Calculated properties

ZrHfSe2Te2 (space group P2/m) | PBE+D3(BJ) | mean interlayer distance 6.404 Å